{"compound": "Ta at the coincidence interface of Ru(0001) with bcc Ta(110)", "system": "ground-state site, 1 solute atom / 0.76 nm², 6:5 surface-cell match, in-plane rotation 19.5°, strain in Ta 0.2% and -1.8%", "method": "r2SCAN", "remark": "an idealized interface, with no sites tried inside the Ta", "nearest Ru neighbour distance from the Ta solute [angstrom]": 2.64, "net Bader charge of the Ta solute [e]": 1.41, "volume of the Voronoi polyhedron around the Ta solute [Å^3]": 14.0}